DFT results

According to DFT-HSE06, Br₄InSc (space group C2/m) has a calculated direct gap E_g^dir of 2.36 eV and a calculated E_g^SOC of 2.30 eV.